First-principles data

1. Si-O bond-breaking step in wet etching of borosilicate glass (cluster model Si(OH)3-OB(OH)3⁻) by aqueous H2F3⁻, 1 M etchant, 3 more waters treated explicitly, associative channel: ωB97M-V/SMD//B3LYP-D4 (remark: this method missed its lab check; continuum solvation is poor at so high a charge) in vacuo electronic energy contribution to the free energy of activation at 25 °C 8.5 kJ mol⁻¹, continuum solvation term of the activation Gibbs energy ΔG‡ at 25 °C 25.3 kJ mol⁻¹, ZPE contribution to ΔG‡ at 25 °C 4.1 kJ mol⁻¹, finite-temperature enthalpy correction to the Gibbs free energy barrier (without ZPVE) at 25 °C -2.6 kJ mol⁻¹, entropy correction (-TΔS) to the Gibbs activation energy at 25 °C 7.3 kJ mol⁻¹
2. reaction of Si(OSiH3)F2–OSiH3 (model compound for SiO2) with H3PO4 and the H3O⁺ ion that cleaves the Si–O linkage in water, 1 M pre-complexed etchant, +3 explicit H2O, associative route: ωB97M-V/SMD//B3LYP-D4 (remark: this method missed its lab check) in vacuo electronic energy contribution to the free energy of activation at 25 °C -13.1 kJ mol⁻¹, continuum solvation term of the activation Gibbs energy ΔG‡ at 25 °C 4.4 kJ mol⁻¹, ZPE contribution to ΔG‡ at 25 °C 14.7 kJ mol⁻¹, finite-temperature enthalpy correction to the Gibbs free energy barrier (without ZPVE) at 25 °C -3.3 kJ mol⁻¹
3. Si–O cleavage reaction SiF3–OGa(OH)2(H2O) + F⁻ in water (gallium silicate cluster model), 1 M etchant, 3 more waters treated explicitly, associative channel: ωB97M-V/SMD//B3LYP-D4 (remark: this method missed its lab check; the metal has fewer neighbors than in many solids, so may react far more easily than its film; the metal may hold too few waters; forms with a further bridge, which can be much lower, were left out) in vacuo electronic energy contribution to the free energy of activation at 25 °C -5.8 kJ mol⁻¹, continuum solvation term of the activation Gibbs energy ΔG‡ at 25 °C 46.3 kJ mol⁻¹, ZPE contribution to ΔG‡ at 25 °C -4.6 kJ mol⁻¹, finite-temperature enthalpy correction to the Gibbs free energy barrier (without ZPVE) at 25 °C 0.7 kJ mol⁻¹, entropy correction (-TΔS) to the Gibbs activation energy at 25 °C -4.8 kJ mol⁻¹
4. cleavage by HF2⁻ of the Si–N bond of Si(SiH3)2(NH2)–NHSiH3, a silicon-rich silicon nitride cluster, in aqueous medium, 1 M etchant, 3 more waters treated explicitly, associative channel: ωB97M-V/SMD//B3LYP-D4 (remark: this method missed its lab check; probably overstates the barrier, as another protonated group would leave first; ωB97M-V's Si-N barriers are far below those from measured etch rates) in vacuo electronic energy contribution to the free energy of activation at 25 °C 88.7 kJ mol⁻¹, continuum solvation term of the activation Gibbs energy ΔG‡ at 25 °C -40.2 kJ mol⁻¹, ZPE contribution to ΔG‡ at 25 °C -2.7 kJ mol⁻¹, finite-temperature enthalpy correction to the Gibbs free energy barrier (without ZPVE) at 25 °C -1.9 kJ mol⁻¹, entropy correction (-TΔS) to the Gibbs activation energy at 25 °C 4.7 kJ mol⁻¹
5. hydrolysis of the Ge-Ge bond in Ge(GeH3)(OH)2-GeH3 (a cluster model of germanium) in aqueous solution, in neat water with 4 additional explicit waters, associative route: ωB97M-V/SMD//B3LYP-D4 (remark: this method missed its lab check; ωB97M-V's barriers for Ge and SiGe are far above those from measured etch rates) in vacuo electronic energy contribution to the free energy of activation at 25 °C 68.9 kJ mol⁻¹, continuum solvation term of the activation Gibbs energy ΔG‡ at 25 °C -0.1 kJ mol⁻¹, ZPE contribution to ΔG‡ at 25 °C 8.9 kJ mol⁻¹, finite-temperature enthalpy correction to the Gibbs free energy barrier (without ZPVE) at 25 °C -5.7 kJ mol⁻¹, entropy correction (-TΔS) to the Gibbs activation energy at 25 °C 62.1 kJ mol⁻¹
6. the aqueous cleavage of the Ge-Si bond of GeH2(SiH3)-SiH3 (a cluster model of SiGe) by F⁻, no further explicit waters, etchant at 1 mol/L, direct path with no adduct: ωB97M-V/SMD//B3LYP-D4 (remark: this method missed its lab check; rough, as its top isn't a saddle; with so few waters the barrier may be far off; ωB97M-V's barriers for Ge and SiGe are far above those from measured etch rates) in vacuo electronic energy contribution to the free energy of activation at 25 °C -65.1 kJ mol⁻¹, continuum solvation term of the activation Gibbs energy ΔG‡ at 25 °C 145.0 kJ mol⁻¹, ZPE contribution to ΔG‡ at 25 °C -5.0 kJ mol⁻¹, finite-temperature enthalpy correction to the Gibbs free energy barrier (without ZPVE) at 25 °C 1.6 kJ mol⁻¹, entropy correction (-TΔS) to the Gibbs activation energy at 25 °C 18.2 kJ mol⁻¹
7. aqueous oxidation of the Si-Sb bond of SiH2(OH)-SbH2 (a cluster model of antimony-doped silicon) by H2O2 with NH3, extra explicit H2O: 3, etchant: 1 M and preassociated, oxidation: multistep: ωB97M-V/SMD//B3LYP-D4 (remark: this method missed its lab check) in vacuo electronic energy contribution to the free energy of activation at 25 °C 24.5 kJ mol⁻¹, continuum solvation term of the activation Gibbs energy ΔG‡ at 25 °C -40.1 kJ mol⁻¹, ZPE contribution to ΔG‡ at 25 °C 12.6 kJ mol⁻¹, finite-temperature enthalpy correction to the Gibbs free energy barrier (without ZPVE) at 25 °C 0.0 kJ mol⁻¹, entropy correction (-TΔS) to the Gibbs activation energy at 25 °C 51.5 kJ mol⁻¹
8. HF + H3PO4 attack on the B-O bond of the borosilicate glass cluster B(OH)F-OSi(OH)3, aqueous phase, 1 M pre-complexed etchant, +3 explicit H2O, associative route: ωB97M-V/SMD//B3LYP-D4 (remark: this method missed its lab check; rough, as its top isn't a saddle) in vacuo electronic energy contribution to the free energy of activation at 25 °C 57.6 kJ mol⁻¹, continuum solvation term of the activation Gibbs energy ΔG‡ at 25 °C 1.4 kJ mol⁻¹, ZPE contribution to ΔG‡ at 25 °C -5.9 kJ mol⁻¹, finite-temperature enthalpy correction to the Gibbs free energy barrier (without ZPVE) at 25 °C 2.3 kJ mol⁻¹, entropy correction (-TΔS) to the Gibbs activation energy at 25 °C -7.7 kJ mol⁻¹
9. H3O⁺-promoted hydrolysis of the Si–N bond of the Si3N4 model cluster SiF3-NHSiH3 in water, 1 M etchant, 4 more waters treated explicitly, associative channel: ωB97M-V/SMD//B3LYP-D4 (remark: this method missed its lab check; probably too high, as the hydronium must stay beside the bond; ωB97M-V's Si-N barriers are far below those from measured etch rates) in vacuo electronic energy contribution to the free energy of activation at 25 °C 32.6 kJ mol⁻¹, continuum solvation term of the activation Gibbs energy ΔG‡ at 25 °C -60.8 kJ mol⁻¹, ZPE contribution to ΔG‡ at 25 °C 12.4 kJ mol⁻¹, finite-temperature enthalpy correction to the Gibbs free energy barrier (without ZPVE) at 25 °C -1.6 kJ mol⁻¹, entropy correction (-TΔS) to the Gibbs activation energy at 25 °C 55.7 kJ mol⁻¹
10. Ge-H bond oxidation by H2SO5 in water (SiGe cluster model GeH2(SiH3)-H), 3 additional explicit water molecules, 1 M preassociated etchant, single-step oxidation: ωB97M-V/SMD//B3LYP-D4 (remark: this method missed its lab check; B3LYP-D4 and ωB97M-V disagree, so the saddle may be misplaced; probably too high, as this functional overestimates saddles with a long O-O bond; ωB97M-V's barriers for Ge and SiGe are far above those from measured etch rates) in vacuo electronic energy contribution to the free energy of activation at 25 °C 98.5 kJ mol⁻¹, continuum solvation term of the activation Gibbs energy ΔG‡ at 25 °C -9.5 kJ mol⁻¹, ZPE contribution to ΔG‡ at 25 °C -2.5 kJ mol⁻¹, finite-temperature enthalpy correction to the Gibbs free energy barrier (without ZPVE) at 25 °C 2.0 kJ mol⁻¹, entropy correction (-TΔS) to the Gibbs activation energy at 25 °C 44.8 kJ mol⁻¹
11. aqueous GaCl2(H2O)-NH2 + HBr reaction (Ga–N cleavage, GaN cluster model), 3 extra explicit H2O, [preassociated etchant] = 1 M, via initial coordination of the entering group to the metal: ωB97M-V/SMD//B3LYP-D4 (remark: this method missed its lab check; the metal has fewer neighbors than in many solids, so may react far more easily than its film; the metal may hold too few waters; ωB97M-V's barriers on metals are below measured ones) in vacuo electronic energy contribution to the free energy of activation at 25 °C 32.0 kJ mol⁻¹, continuum solvation term of the activation Gibbs energy ΔG‡ at 25 °C 21.0 kJ mol⁻¹, finite-temperature enthalpy correction to the Gibbs free energy barrier (without ZPVE) at 25 °C -0.7 kJ mol⁻¹, entropy correction (-TΔS) to the Gibbs activation energy at 25 °C 2.7 kJ mol⁻¹
12. OH⁻-mediated Si–Si scission of SiH3-SiH3 (a cluster representing silicon) in aqueous medium, without additional explicit water molecules, etchant 1 mol L⁻¹, associative route: ωB97M-V/SMD//B3LYP-D4 (remark: this method missed its lab check; the vibrations don't confirm a saddle; with so few waters the barrier may be far off) in vacuo electronic energy contribution to the free energy of activation at 25 °C -101.5 kJ mol⁻¹, continuum solvation term of the activation Gibbs energy ΔG‡ at 25 °C 96.8 kJ mol⁻¹, ZPE contribution to ΔG‡ at 25 °C 6.3 kJ mol⁻¹, finite-temperature enthalpy correction to the Gibbs free energy barrier (without ZPVE) at 25 °C -1.1 kJ mol⁻¹, entropy correction (-TΔS) to the Gibbs activation energy at 25 °C 27.3 kJ mol⁻¹